Calculated properties

N dangling bond (backed by two Si) with added H near the interface of nitrided SiO2 on Si(110), z = 0.2 Å into Si, with z = 0 at interface 2
functional: HISS
remark: one site in one model; the defect moves or rebonds away from this site; a lower structure may be missing; the same calculation in HSE06 missed its lab check
energy of the passivation reaction with respect to free H2 molecules, for a Fermi level at the center of the Si bandgap (negative values exothermic): -1.21 eV

SiCl adsorbed on Rh(211), periodic surface cell of 1.07 square nanometres
functional: r2SCAN+rVV10//rev-vdW-DF2
remark: the slab's lower magnetic state isn't used
adsorbate formation energy, averaged over all adsorbates at 0.9/nm², with respect to SiH4(g), HCl(g) and H2(g): -3.98 eV
adsorbate formation energy, averaged over all adsorbates at 2.8/nm², with respect to SiH4(g), HCl(g) and H2(g): -3.96 eV
adsorbate formation energy, averaged over all adsorbates at 3.7/nm², with respect to SiH4(g), HCl(g) and H2(g): -3.82 eV
adsorbate formation energy, averaged over all adsorbates at 5.6/nm², with respect to SiH4(g), HCl(g) and H2(g): -3.47 eV
adsorbate formation energy, averaged over all adsorbates at 7.5/nm², with respect to SiH4(g), HCl(g) and H2(g): -3.29 eV
adsorbate formation energy, averaged over all adsorbates at 9.4/nm², with respect to SiH4(g), HCl(g) and H2(g): -3.05 eV

the gas-phase ion-pair formation e⁻ + Hf(NH2)4 → Hf(NH2)3⁺ + NH2⁻ + e⁻
functional: PBE0-D3(BJ)//ωB97X-D3(BJ)
remark: not checked against measurements
minimum energy thermochemically required for the reaction at 0 K: 9.67 eV

Si(111)–Si3N4 interface, Si atom (bonded to 4 N at 1.62 to 1.88 Å; 5.7 Å into the amorphous Si3N4 from the interface) in a stack
functional: r2SCAN ΔSCF on HSE06 geometries
remark: atoms' shifts narrowly missed their lab check; one small model of the interface; the frozen core made Si's shifts 12% too large in test molecules; includes this model's interface dipole
Si 2p core-level shift with respect to the mean binding energy in the silicon interior: 3.03 eV

V_O with added H near the a-Al2O3/a-InGaZn4O7 interface, 0.4 Å into the a-Al2O3 from interface 2
functional: HISS
remark: one site in one model; the passivant doesn't stay bonded at the defect; includes a wider rearrangement of the stack; not checked against measurements
hydrogen binding energy (positive when bound, relative to the free atom) for a charge-conserving reaction at q = +1: 3.91 eV

In-Zn-O in the amorphous phase (In:Zn at. ratio 1:5), In atom (neighbours O at 2.13, 2.15, 2.17, 2.23, 2.32 and 2.36 Å; nearest metal Zn at 3.15 Å; 5.19 Å from the defect) at an O vacancy holding one H (charge 0; as H on metal; the missing O was bonded to 1 In and 2 Zn; nearest metals In at 1.7 Å, Zn at 2.2 Å, Zn at 2.5 Å, Zn at 2.6 Å and Zn at 3.1 Å)
functional: LAK on r2SCAN geometries
remark: a learned potential made the glass; this form is never the stable one in HSE06
atomic s spin population ρ_s in the PAW sphere: -0.001 electrons
p-projected spin density integrated over the atomic PAW sphere: 0.000 electrons
on-site d spin population (PAW sphere): 0.001 electrons

reaction Pt(CH3)(Cp)* → Pt(CH3)* + (Cp)* on Si-terminated PtSi(011) (axes b < a < c)
functional: harmonic transition-state theory on RPBE//rev-vdW-DF2
base-10 logarithm of the per-site reverse rate constant in s⁻¹ at 300 °C and unit coverages: 4.7

wurtzite Al0.67Sc0.33N(0001) sandwiched between short-circuited B-terminated ZrB2(0001) electrodes, monodomain layer 8 cation planes thick, lower-fraction cation ordered into zigzag chains, abrupt junctions, ZrB2 (AlB2 prototype) strained to be commensurate with the layer
functional: TASK on r2SCAN+rVV10 geometries
remark: not checked against measurements
E_⊥ in the film (normal to the film plane, negative if opposing P): 6.8 MV/cm